First-principles data

amorphous Si<sub>3</sub>N<sub>4</sub> film surface with NH<sub>2</sub> and NH site densities of 4.3 and 4.3 nm⁻², respectively, reaction APTES → SiC9H23NO3* (in which the surface's N-Si bond parts; APTES = (3-aminopropyl)triethoxysilane), A = 1.16 nm² per cell
functional: r2SCAN+rVV10
remark: one patch of a glass that a learned potential made; the slab has a lower form
d<sub>TS</sub>(N–Si) of the bond formed in the reaction: 2.30 angstrom
N–Si separation at the saddle point for the bond that breaks: 2.45 angstrom
lower limit of the transition-state imaginary frequency: 192 cm-1
zero-point energy of the transition state less that of the separated reactants: 0.04 eV